Task: estimate the rev-vdW-DF2 result for the band of the C-C stretch of CH3 bonded to C (mixed with the rock of CH3 bonded to C; the higher in wavenumber of 2 such; 2 modes per cell) at the reacting site after the step AsH2C(CH3)3(g) → AsHC(CH3)3* + H* (at two bonded surface atoms (bare Al and bare As)) on clean AlAs(110) (1.4 nm² cell) (remark: the product may have lower forms).
Answer: intensity-weighted ⟨ν̃_harm⟩ 1197 cm^-1

Task: estimate the HSE06 at r2SCAN's lattice result for a vacancy of O next to interstitial H in α-quartz GeO2 (space group P3121) (charge +1, C1 symmetry, local vibrational mode: the 3rd highest of 4, a bend or wag of H across its bond to O, in a phonon gap) (remark: its lab check passed, but had no case like this).
Answer: harmonic vibrational frequency 724 cm^-1